First-principles data

1. Y$_4$Ce$_4$Ba (I4/mmm, no. 139): MS1 (remark: doubtful: it includes the strain energy of another functional's geometry) E$_f$ 0.25 eV atom⁻¹